Calculated properties

(100) cleavage through a layer of substitutional Cr on Cu sites in copper (Cu) (Fm-3m, No. 225) (3.92 Cr atoms/nm² (1 per 4 primitive surface cells), charge-neutral supercell, cleaved between atomic layers 1.79 Å apart) was studied in r²SCAN (remark: not checked against measurements), where its relaxed cleavage energy (sum over both faces) equals 3.39 J/m2.
(111) cleavage through a layer of substitutional Ta on Rh sites in metallic rhodium (Rh) (Fm-3m, No. 225) (4.0 Ta atoms/nm² (1 per 4 primitive surface cells), charge-neutral supercell, cleaved between atomic layers 2.19 Å apart) was studied in PBEsol on rescaled r2SCAN geometries (remark: not checked against measurements; may be of another magnetic state), where its relaxed cleavage energy (sum over both faces) equals 5.16 J/m2.
Mode I cleavage on (211) in cobalt disilicide (CoSi2) (Fm-3m, No. 225) (C1 (fluorite) structure, split between adjacent atomic planes spaced 1.08 Å, Co and Si in the top layer of each half) was studied in r2SCAN+rVV10 on r2SCAN geometries (remark: not checked against measurements), where its relaxed work of separation W_sep in the 1×1 surface cell (both surfaces combined) equals 4.66 J/m2, its unrelaxed work of separation (both surfaces combined) equals 4.94 J/m2 and its rigid-block cohesive strength estimated at the separation of maximum traction in r2SCAN equals 33.1 GPa.
Within r²SCAN, mode I cleavage on (11-20) in magnesium metal (Mg) (P63/mmc, No. 194) (bulk interplanar distance at the cut d = 1.59 Å) (remark: not checked against measurements) is found to have a relaxed work of separation W_sep in the 1×1 surface cell (both surfaces combined) of 1.676 J/m2, an unrelaxed work of separation (both surfaces combined) of 1.697 J/m2, a critical cleavage stress σc for rigid separation of 8.44 GPa, an opening displacement at peak traction of 0.8 angstrom and a rigid decohesion energy per bond crossing the cleavage plane of 0.25 eV.